Computed values

C2H8CdI2N4O2 (P21/c)
functional: rVV10
remark: doubtful
hole effective mass (harmonic mean over directions): 2.119 m0

Ag2CdGeTe3S (P1), P1 order with 50% unlike pairs
functional: r²SCAN
average volume per atom: 30 Å^3/atom

Au6GaBi (Pmm2)
functional: PET-MAD-S 1.6 (machine-learned potential)
remark: doubtful: it relaxed to a cell whose proportions differ from the given one's by over 8%
bulk modulus: 94 GPa

CoPt2Ni5 (I4/mmm), -1.5% [001] uniaxial strain
functional: LDA
total magnetic moment per atom: 0.7 μB per atom

Li3Dy (Fm-3m)
functional: PBEsol
remark: doubtful: the run may have ended in a false, metastable or unconverged electronic or spin state
enthalpy of formation: 0.3 eV atom⁻¹

Cr2AgS4 (Fd-3m), ↑↑↓↓ spin order
functional: LDA
total magnetic moment per atom: 0.0 μB per atom

Mg3La2O6 (R3m)
functional: LDA
average volume per atom: 15 Å^3/atom

C10H6N2O4 (P-1), at 4.5 GPa
functional: DD-RSH-CAM
computed bandgap: 3.4 eV

Ca2Pt2GaSn3 (Cm), at 0.5 GPa
functional: vdW-DF-cx
computed bandgap: 0.0 eV

YZrSbO6 (P312)
functional: SevenNet-l3i5 (machine-learned potential)
min. optical phonon freq. at Γ (imag. as negative): 86.82 cm⁻¹

Fe2B (iron hemiboride) (I4/mcm), biaxially strained by -1.2% in the (001) plane
functional: PBEsol
total magnetic moment per atom: 1.1 μB per atom
observed: unstrained Fe2B (I4/mcm): saturation moment per atom = 1.27 μB (extrapolated to 0 K)

Nb3CoNi2Si3 (P3m1)
functional: LAK
remark: doubtful: it includes the strain energy of another functional's geometry
enthalpy of formation: -0.1 eV atom⁻¹

Zn7Cu (Fmmm)
functional: HSE12
computed bandgap: 0.0 eV

anticotunnite dimagnesium germanide
functional: SCAN
computed bandgap: 0.0 eV
observed: Mg2Ge (antifluorite, Fm-3m): band gap = 0.54 eV (298 K)

Hg2Zn2STe3 (Pmmm), cell parameters taken from Hg2Sn2STe3
functional: GAM
DOS near EF (about ±0.2 eV): 0.499 states/eV per atom

BaAl2ZrO6 (P21/c), at 2.5 GPa
functional: r²SCAN
unit-cell parameter a: 5.475 Å
unit-cell parameter b: 5.169 Å
cell length c: 10.50 Å
density ρ: 4.688 g/cc
⟨dNN⟩: 1.861 Å
shortest center-to-vertex distance in the Zr coordination polyhedron: 2.001 Å